DFT results

Ca2AlCrF10 (P-1) by r2SCAN -> magnetic moment 0.21 Bohr magnetons per atom
tetragonal LiCuAg2Cl4 (I-42m, tetragonal) by WC -> reciprocal of the direction-averaged inverse hole effective mass 0.440 m_e